First-principles data

When a Cl atom (bonded to Si; 3.8 Å above the adsorbate-free surface's top heavy atom) of intact adsorbed SiCl4 on bare monoclinic-phase ZrO2 (-111) substrate (coverage 0.75 × 10¹⁴ cm⁻²) is calculated with HSE06 ΔSCF on r²SCAN+rVV10 geometries (remark: its lab check passed, but had no case like this; at best metastable, as a reacted form is lower), the Cl 2p3/2 binding energy (referenced to the vacuum level of the adsorbate-free surface, calibrated to one measured line) is 203.64 eV.
When a Cl atom (bonded to Al, and to Hf of the surface; accepting an H bond from O) of intact adsorbed AlMeCl2 on hydroxylated monoclinic HfO2(-111), with 2.3 terminal OH and 2.3 bridging OH per nm² (coverage 0.76 per nm²) is calculated with r²SCAN ΔSCF on r²SCAN+rVV10 geometries (remark: its lab check passed, but had no case like this; a bond of the surface opens), the Cl 2p3/2 binding energy (referenced to the vacuum level of the adsorbate-free surface, calibrated to one measured line) is 204.18 eV.
We ran HSE06 ΔSCF on r²SCAN+rVV10 geometries on a Cl atom (in Cl2Ti; bonded to Ti; accepting an H bond from O; one of 2 alike) of the adsorbed product of the step O-H* + O-TiCl3* → (O)2TiCl2* + HCl (earlier: TiCl4 binds at O-H and loses Cl as HCl) on surface-hydroxylated (0001) α-Al2O3 (areal density of bridging OH = 15.3 nm⁻²) (coverage 0.73 × 10¹⁴ cm⁻²) (remark: its lab check passed, but had no case like this; the product may have lower forms) and found that its Cl 2p3/2 binding energy (referenced to the vacuum level of the adsorbate-free surface, calibrated to one measured line) is 202.35 eV.